4H-SiC, B_C–Cl_C center, 4H polytype, charge 0, C1 symmetry, local vibrational mode: the only one, mainly a stretch of Si-B by r2SCAN meta-GGA (remark: may lie within the host's longitudinal optical band) -> fractional contribution of the defect's boron atom to the kinetic energy of the mode 0.66, fraction of the mode's kinetic energy on a Si atom 1.85 Å from the defect's B atom 0.13, angle of the mode eigenvector to the crystallographic c axis at the defect's boron atom 81 °
diamond cubic Si in Fd-3m, cubic, Bi_Si–C_Si center, charge 0, C3v symmetry, local vibrational mode: the only one, 2-fold degenerate by r2SCAN meta-GGA -> fractional contribution of the defect's carbon atom to the kinetic energy of the mode 0.80, greater of the fractional contributions to the mode kinetic energy from the 2 Si neighbours 1.93 Å away from the C of the defect 0.06, kinetic energy fraction of the mode localized on the smaller contributor of the 2 Si neighbors at 1.93 Å from the defect C 0.06, fraction of the mode's kinetic energy on a Si atom 1.94 Å from the defect's C atom 0.06